amorphous SiOCN containing 11 atomic percent hydrogen (modeled as Si$_{40}$O$_{40}$N$_{18}$C$_{10}$H$_{14}$), reaction Si-C + NH3 → Si-NH2 + H-C of one molecule with one Si-C bond, at one 1.86 Å bond picked as typical, with the attacked Si bonded to 2 O, 1 N and 1 C, and the leaving C to 2 H and 2 Si at angles of 109°, 110° and 112° to the bond, with the molecule beside it, before it reacts by r²SCAN+rVV10 (remark: the glass is a bond-switching model) => distance from the attacked Si to the leaving C 1.86 Å, distance from the attacked Si to the molecule's N 5.28 Å, distance from the molecule's N to the transferred H 1.02 Å, distance from the leaving C to the transferred H 4.25 Å
OSG network (SiCOH) of composition Si$_{32}$C$_{16}$O$_{48}$H$_{32}$ whose bridging units are 25% CH$_2$, reaction Si-C + NH3 → Si-NH2 + H-C of one molecule with one Si-C bond, product geometry after breaking one typical 1.87 Å bond that joined the target Si (neighbors: 2 O, 2 C) to the leaving C (neighbors: 2 H, 2 Si, angles to this bond 108°, 108° and 120°) by r²SCAN+rVV10 (remark: the glass is a bond-switching model) => distance from the attacked Si to the leaving C 3.13 Å, distance from the attacked Si to the molecule's N 1.72 Å, distance from the molecule's N to the transferred H 2.08 Å, distance from the leaving C to the transferred H 1.09 Å
organosilica glass (SiCOH) with equimolar CH3 and Si (model composition Si$_{22}$C$_{22}$O$_{33}$H$_{66}$), reaction Si-CH3 + HF → Si-F + CH4 of one molecule with one Si-CH3 bond, initial state with the molecule next to the bond, one site chosen for a low-lying TS, bond length 1.85 Å, attacked Si neighbors: 2 O + 2 C, leaving C neighbors: 3 H + 1 Si, angles to the bond: 111°, 111°, 113° by r²SCAN+rVV10 (remark: the glass is a bond-switching model) => distance from the attacked Si to the leaving C 1.85 Å, distance from the attacked Si to the molecule's F 3.32 Å, distance from the molecule's F to the transferred H 0.96 Å, distance from the leaving C to the transferred H 3.62 Å
a-SiCN:H with 39 at.% H (modeled as Si$_{36}$N$_{22}$C$_{28}$H$_{54}$), reaction Si-CH3 + CH3OH → Si-OCH3 + CH4 of one molecule with one Si-CH3 bond, pre-reaction complex at one representative 1.87 Å Si–C bond, attacked Si coordinated by 1 N and 3 C, leaving C by 3 H and 1 Si at 111°, 111° and 112° to that bond by r²SCAN+rVV10 (remark: the glass is a bond-switching model) => distance from the attacked Si to the leaving C 1.87 Å, distance from the attacked Si to the molecule's O 4.09 Å, distance from the molecule's O to the transferred H 0.98 Å, distance from the leaving C to the transferred H 4.39 Å
a-SiOC (9 at.% C, H-free, Si$_{42}$C$_{10}$O$_{64}$ supercell), reaction Si-C + NH3 → Si-NH2 + H-C of one molecule with one Si-C bond, at one 1.89 Å bond picked as typical, with the attacked Si bonded to 3 O and 1 C, and the leaving C to 4 Si at angles of 107°, 114° and 117° to the bond, with the molecule beside it, before it reacts by r²SCAN+rVV10 (remark: the glass is a bond-switching model; other bonds change too) => distance from the attacked Si to the leaving C 1.87 Å, distance from the attacked Si to the molecule's N 3.08 Å, distance from the molecule's N to the transferred H 1.02 Å, distance from the leaving C to the transferred H 3.30 Å
organosilicate glass (SiCOH) with CH3/Si = 2/3 (Si$_{27}$C$_{18}$O$_{45}$H$_{54}$ model), reaction Si-CH3 + H2 → Si-H + CH4 of one molecule with one Si-CH3 bond, initial state with the molecule next to the bond, one site chosen for a low-lying TS, bond length 1.83 Å, attacked Si neighbors: 3 O + 1 C, leaving C neighbors: 3 H + 1 Si, angles to the bond: 110°, 111°, 113° by r²SCAN+rVV10 (remark: the glass is a bond-switching model) => distance from the attacked Si to the leaving C 1.83 Å, distance from the attacked Si to the molecule's attacking H 3.64 Å, distance from the molecule's attacking H to the transferred H 0.74 Å, distance from the leaving C to the transferred H 4.34 Å
a-SiCN:H with 21 at.% H (modeled as Si$_{46}$N$_{32}$C$_{26}$H$_{28}$), reaction Si-C + NH3 → Si-NH2 + H-C of one molecule with one Si-C bond, at one 1.91 Å bond picked as typical, with the attacked Si bonded to 2 N and 2 C, and the leaving C to 4 Si at angles of 98°, 118° and 137° to the bond, with the molecule beside it, before it reacts by r²SCAN+rVV10 (remark: the glass is a bond-switching model) => distance from the attacked Si to the leaving C 1.91 Å, distance from the attacked Si to the molecule's N 4.88 Å, distance from the molecule's N to the transferred H 1.02 Å, distance from the leaving C to the transferred H 5.47 Å